Simulation summary

With vdW-DF-C09, we obtain for the FeB-type titanium monosilicide(100) surface (6.5 Å thick layer) (remark: doubtful) a density of electronic states g(E) within roughly 0.2 eV on either side of the Fermi level of 0.569 states/eV per atom.

Calculations on TiMoC [No. 156] with DFT (PBE) yield a density of electronic states g(E) within roughly 0.2 eV on either side of the Fermi level of 0.627 states/eV per atom and a mean Fermi speed of 2.081 10⁵ m/s.

With DFT (LDA), we obtain for the (100) surface of WGeSi [Cmcm] (6.9 Å film) (remark: doubtful) a density of electronic states g(E) within roughly 0.2 eV on either side of the Fermi level of 0.645 states/eV per atom.

With DFT (PBEsol), we obtain for titanium monosulfide [No. 187] (remark: doubtful) a density of electronic states g(E) within roughly 0.2 eV on either side of the Fermi level of 0.189 states/eV per atom.

Calculations on a (010) thin film of Cu2Al3 (approx. thickness: 9 Å, orientation: {331} (parent cubic basis), substitution: Sn for outermost Al) with DFT (PBE) yield a density of electronic states g(E) within roughly 0.2 eV on either side of the Fermi level of 0.362 states/eV per atom.

Calculations on the MnFe2Si(110) surface [No. 225] (5.8 Å thick layer) with DFT (LDA) yield a density of electronic states g(E) within roughly 0.2 eV on either side of the Fermi level of 1.144 states/eV per atom, a spin polarization near the Fermi level of 38.21 % and a largest local magnetic moment (spin contribution) of 2.157 μB.

With DFT (PBE), we obtain for the (111) surface of L12 TiPt3 [Pm-3m] (11.3 Å film) a density of electronic states g(E) within roughly 0.2 eV on either side of the Fermi level of 0.449 states/eV per atom.

With DFT (PBEsol), we obtain for LiAu3 [Pm-3m] (remark: doubtful) a density of electronic states g(E) within roughly 0.2 eV on either side of the Fermi level of 0.248 states/eV per atom.

Calculations on the MgSn(100) surface [No. 59] (5.3 Å thick layer) with DFT (LDA) yield a density of electronic states g(E) within roughly 0.2 eV on either side of the Fermi level of 0.449 states/eV per atom.

Calculations on the (11-20) surface of TiNiSi4 [R-3m] (7.3 Å film) with DFT (PBE) yield a density of electronic states g(E) within roughly 0.2 eV on either side of the Fermi level of 0.473 states/eV per atom.

Calculations on the CoNi2Si6(001) surface [No. 71] (11.3 Å thick layer) with RPBE yield a density of electronic states g(E) within roughly 0.2 eV on either side of the Fermi level of 0.219 states/eV per atom.

With DFT (PBE), we obtain for Nb3W2Mo [P3m1] a density of electronic states g(E) within roughly 0.2 eV on either side of the Fermi level of 0.650 states/eV per atom.

Calculations on the (11-20) surface of AlCu [R-3m] (7.0 Å film) with vdW-DF yield a density of electronic states g(E) within roughly 0.2 eV on either side of the Fermi level of 0.339 states/eV per atom.

Calculations on the (001) surface of Cu [Fm-3m] (14.3 Å film) with PBE+D3(BJ) yield a density of electronic states g(E) within roughly 0.2 eV on either side of the Fermi level of 0.281 states/eV per atom.

With RPBE, we obtain for a (10-11) film of Sb (about 11 Å thick, with As for the outermost Sb) (remark: doubtful: a label or description may not fit the structure that was computed) a density of electronic states g(E) within roughly 0.2 eV on either side of the Fermi level of 0.306 states/eV per atom.

Calculations on the CuAl2-type AgIn2(101) surface (13.4 Å thick layer) with DFT (PBEsol) (remark: doubtful) yield a density of electronic states g(E) within roughly 0.2 eV on either side of the Fermi level of 0.426 states/eV per atom.